Calculated properties

Calculations on the gas-phase protolysis Ni(CH2CHCH2)Cp + PH3 → Ni(PH2)Cp + CH3CHCH2 with PBE0-D3(BJ)//ωB97X-D3(BJ) (remark: the same calculation in ωB97M-V missed its lab check on transition metals' reaction enthalpies) yield an enthalpy of reaction at 298 K of 27.3 kJ/mol.